Simulation summary

1. Mo (space group Im$\bar{3}$m), substitutional-interstitial Ta-H pair (Ta on the Mo site), supercell of 108 sites, pair distance 3.62 Å, 1 shared host neighbour, H with 4 neighbouring Mo: r2SCAN (remark: not checked against measurements) binding energy (positive for attraction) 0.020 eV
2. Ru (space group P6$_3$/mmc), substitutional-interstitial Mo-O pair (Mo on the Ru site), periodic simulation cell of 96 sites: PBEsol on rescaled r2SCAN geometries (remark: not checked against measurements) E$_{bind}$ for the most energetically favourable geometry found (positive if bound) 0.483 eV